We ran HSE06 on monoclinic BiSnPd2In (space group C2/m) and found that its density of electronic states g(E) within roughly 0.4 eV on either side of the Fermi level is 0.339 states/eV per atom. We ran optB88-vdW on monoclinic Al3Ir2Ca2 (space group C2/m) and found that its density of electronic states g(E) within roughly 0.4 eV on either side of the Fermi level is 0.472 states/eV per atom. We ran PBEsol on tetragonal Rh2CaGe2 (space group I4/mmm) and found that its density of electronic states g(E) within roughly 0.4 eV on either side of the Fermi level is 0.358 states/eV per atom. When rhombohedral SnPd4YMg2 (space group R-3m) is calculated with r2SCAN, the density of electronic states g(E) within roughly 0.4 eV on either side of the Fermi level is 0.311 states/eV per atom. We ran LDA on a neutral Cu self-interstitial in cubic BiCu6O8 (space group Fm-3m) (30-atom cell) and found that its density of electronic states g(E) within roughly 0.4 eV on either side of the Fermi level is 0.569 states/eV per atom. We ran rVV10 on Zr substituting for Ti (site 1 of 2) in NbTi2SnS8 (space group C2) (1 in 8) and found that its density of electronic states g(E) within roughly 0.4 eV on either side of the Fermi level is 0.291 states/eV per atom. We ran HSE06 on neutral O at an interstitial site in rhombohedral PtTi3Se6 (space group R-3) (30-atom cell) (remark: doubtful: the average over energy may be far from the value at the Fermi level itself, and can even change the other way) and found that its density of electronic states g(E) within roughly 0.4 eV on either side of the Fermi level is 0.325 states/eV per atom. When a substitutional Ti impurity at the Hf site in cubic PtFe4Hf (space group F-43m) (1 in 4) is calculated with rVV10, the density of electronic states g(E) within roughly 0.4 eV on either side of the Fermi level is 1.012 states/eV per atom, the spin polarisation near the Fermi level is -16.90 %, the net spin magnetisation per cell is 29.18 μ_B and the highest spin magnetic moment among all atomic sites is 1.865 μ_B. We ran MVS on a substitutional La impurity at the Ba site in tetragonal SnCuBa (space group P4/nmm) (1 in 8) and found that its density of electronic states g(E) within roughly 0.4 eV on either side of the Fermi level is 0.512 states/eV per atom. We ran PBEsol on tetragonal CoZrSi (space group P4/nmm) and found that its density of electronic states g(E) within roughly 0.4 eV on either side of the Fermi level is 0.744 states/eV per atom. We ran r2SCAN+SOC on a substitutional Ga impurity at the As site in tetragonal Pd5PtAs (space group P4/mmm) (1 in 4) and found that its density of electronic states g(E) within roughly 0.4 eV on either side of the Fermi level is 0.736 states/eV per atom. When a substitutional Pd impurity at the Bi site in tetragonal BiY2O2 (space group I4/mmm) (1 in 5) is calculated with vdW-DF, the density of electronic states g(E) within roughly 0.4 eV on either side of the Fermi level is 0.132 states/eV per atom.